crystal & symmetry & case & functional & result & expt. \\
\hline
TiGeO₄ & #65 & on the lattice of SnGeO4 & PET-OMat-S+D3(BJ) (machine-learned potential) & GH 97.89 GPa; E_VRH 238.1 GPa; Poisson's ratio from the Hill-averaged bulk and shear moduli 0.216; polycrystalline longitudinal sound velocity 7.624 km/s; S-wave velocity of the polycrystalline material 4.589 km/s; Debye temperature derived from elastic moduli 679.7 K & - \\
zinc-blende zirconium monocarbide & - & - & RPBE & GH 36.33 GPa; E_VRH 100.5 GPa; E − E_rocksalt 586.4 meV atom⁻¹ & ZrC (Fm-3m): shear modulus = 166 GPa (polycrystal, 298 K), Young's modulus = 400 GPa (298 K) \\
zinc-blende boron phosphide & #216 & - & GGA-PBE & GH 162.6 GPa; E_VRH 365.4 GPa; elastic stiffness coefficient c11 339.9 GPa; elastic stiffness coefficient c12 73.02 GPa; elastic stiffness coefficient c44 185.5 GPa & shear modulus = 136 GPa, Young's modulus = 324 GPa, C11 = 315 GPa (zincblende), C12 = 100 GPa (zincblende, 298 K, Brillouin scattering), C44 = 160 GPa (293 K) \\
BaSrRu₂O₆ & #38 & - & MACE-MPA-0 (machine-learned potential) & GH 63.91 GPa; E_VRH 167.0 GPa & - \\